LaHBr2 [P63/mmc], sheet, 3 layers by HSEsol => electron affinity (EA) 2.84 eV
In1 P1, (110)-oriented film, roughly 10 Å in thickness, outermost P sites occupied by Sb by HISS+SOC => theoretical band-gap energy 0.94 eV
Ge7 Ta10 [P-31m], (10-11) face, 8.4 Å slab by DFT (LDA) => work function Φ 4.26 eV
Hf1 Si1 Ti1 [P4/nmm], (101) face, 9.9 Å slab by DFT-HSE06 => work function Φ 3.09 eV
Ge1 O6 Sc1 Ta1 [P42nm] by SevenNet-0 (machine-learned potential) => lowest zone-center optical phonon frequency (negative if imaginary) 77.94 cm-1
ordered In0.6Al0.4As0.4Sb0.6 [R3m], Sn(Sb) (site 1 of 3), x_Sn = 16.7% by DFT-HSE06 (remark: doubtful: the moment doesn't fit the electron count, so bands are partly filled on this k-mesh) => net spin magnetic moment per cell 0.575 μ_B, max. atomic spin moment m_s 0.299 μ_B
Al2 Co1 Cu3 Hf2 [P3m1], Vac(Cu)^0 (next to 3 Al, 1 Co, 3 Cu and 4 Hf), 32-atom cell, chemical potentials of the pure elements by optB88-vdW (remark: doubtful: it includes the strain energy of another functional's geometry) => defect formation enthalpy ΔH_f 1.18 eV
BaMnCO3F2 [P63/m], neutral Ba vacancy, 48-atom cell by DFT-PBEsol => net spin magnetic moment per cell 28 μ_B, max. atomic spin moment m_s 3.825 μ_B
La1 Se2 [Immm], (100) face, 4.3 Å slab by DFT-r2SCAN => electron affinity (EA) 3.30 eV
Sn1 Ti2 Zn1 [I4/mmm], Ta(Ti), site fraction 1/18 by DFT-PBEsol => density of electronic states g(E) within roughly 0.4 eV on either side of the Fermi level 0.756 states/eV per atom
Au10 Sr1 Zn2 [P-1] by DFT-r2SCAN => a-axis lattice constant 5.502 Å, b-axis length 6.942 Å, cell length c 7.432 Å
Ti3Cu2Ga [P4/mmm], Hg substituting for Ga, 1 in 4 by DFT-r2SCAN => density of electronic states g(E) within roughly 0.4 eV on either side of the Fermi level 1.071 states/eV per atom
Sb2 Ta1 Zr5 [C2/c], As(Sb), site fraction 1/8 by PET-OMat-S (machine-learned potential) => energy of substitution -0.43 eV
LaZn2As2 [P-3m1] by DFT-PBEsol => lowest zone-center optical phonon frequency (negative if imaginary) 75.88 cm-1
Ta2NbWC4 [P4mm], (110) surface, 11.1 Å film by HSEsol => density of electronic states g(E) within roughly 0.2 eV on either side of the Fermi level 0.338 states/eV per atom
In2 Pt3 [P63/mmc] by MVS (remark: doubtful) => density of electronic states g(E) within roughly 0.4 eV on either side of the Fermi level 0.201 states/eV per atom